First-principles data

TbNiIn (P-62m) by r2SCAN meta-GGA -> per cent change in a-axis length for a unit-cell volume change of 1 per cent 0.30, percent c-axis strain at 1% volumetric strain 0.40